Simulation summary

[r2SCAN] LaRh₂PtB (P4/mmm, No. 123): interband ε2 (3 eV) = 16, interband ε2 (5 eV) = 11